DFT results

| crystal | method | remark | log10 of the thermal desorption rate constant k_des in s⁻¹ at 200 °C | log10 of the thermal desorption rate constant k_des in s⁻¹ at 300 °C | log10 of the thermal desorption rate constant k_des in s⁻¹ at 400 °C |
|---|---|---|---|---|---|
| SiF2 adsorbed on Mo(110) | detailed balance with unit sticking on optB88-vdW//rev-vdW-DF2 | the same calculation in rev-vdW-DF2 missed its lab check on binding energies | -7.7 | -3.5 | -0.6 |
| CH₂CO_ads on ruthenium (10-15) | detailed balance with unit sticking on RPBE//rev-vdW-DF2 | the same calculation in rev-vdW-DF2 missed its lab check on binding energies | 5.3 | 7.5 | 9.0 |
| MoOCl on Si-terminated h-MoSi₂(10-11) | detailed balance with unit sticking on rev-vdW-DF2 | this method missed its lab check on binding energies | -38.0 | -28.0 | -21.1 |